Computed values

We ran r2SCAN meta-GGA on P on N's site next to P on N's site in wurtzite GaN (P63mc) (charge 0) and found that its atoms-in-molecules (AIM) charge of one gallium atom 1.5 Å from the defect's center is 1.24 e, its mean Bader charge on 4 Ga atoms at 2.7 Å from the defect centre is 1.44 e, its atoms-in-molecules (AIM) charge of one nitrogen atom 2.9 Å from the defect's center is -1.60 e, its mean Bader charge on 2 Ga atoms at 3.6 Å from the defect centre is 1.63 e, its mean Bader charge on 2 Ga atoms at 3.7 Å from the defect centre is 1.43 e and its mean Bader charge on 6 N atoms at 4.3 Å from the defect centre is -1.61 e.